Simulation summary

According to r²SCAN+U, GaMnLaO$_5$ in Pbam, No. 55 has a magnetic moment of 0.00 μB per atom.

At the DFT (r2SCAN) level, Al$_2$Cu$_3$Sc in P$\bar{3}$m1, No. 164 shows a magnetic moment of 0.00 μB per atom.

According to DFT (r2SCAN), BiAlB$_2$O$_6$ in R$\bar{3}$, No. 148 has a magnetic moment of 0.00 μB per atom.

At the DFT (r2SCAN) level, Zn3BeTe4 in I-42m shows a magnetic moment of 0.00 μB per atom.

According to DFT (r2SCAN), ZrN in P6$_3$/mmc, No. 194 has a magnetic moment of 0.00 μB per atom.

At the r²SCAN+rVV10 level, Au$_3$YCa$_2$ in Cmmm, No. 65 shows a magnetic moment of 0.00 μB per atom.

At the r²SCAN+rVV10 level, AlOF in Pnma, No. 62 shows a magnetic moment of 0.00 μB per atom.

At the DFT (r2SCAN) level, Zn$_2$Y$_5$ in C2/c, No. 15 (remark: the magnetic order is undecided) shows a magnetic moment of 0.08 μB per atom.